Calculated properties

Formula, Space group, Case, Functional, Result
rock-salt NbC, Fm-3m, -0.8% biaxial strain in the (111) plane, MEAM (force field), softest optical mode frequency at q = 0 (negative if unstable) 522.2 cm-1
InAl2N3, I-4m2, -, GGA-PBEsol, "softest optical mode frequency at q = 0 (negative if unstable) 156.2 cm-1; lattice thermal conductivity (κxx + κyy + κzz)/3 at 300 K 91.40 W/(m·K); κph(300 K) perpendicular to the c axis 111.8 W/(m·K); isotopically pure lattice thermal conductivity κ_pure at 300 K, averaged over x, y and z 92.00 W/(m·K)"
Ti2AlCu, P4mm, -, GGA-PBEsol, softest optical mode frequency at q = 0 (negative if unstable) 156.1 cm-1; phonon-limited in-plane resistivity ρab at 300 K 54.55 μΩ-cm; c-axis electron-phonon resistivity at 300 K 68.38 μΩ-cm; electron-phonon coupling constant λ 0.661; conduction-electron mean free path at 300 K 2.853 nm
WMoGe, R3m, -, PET-OMat-S (machine-learned potential), softest optical mode frequency at q = 0 (negative if unstable) 91.95 cm-1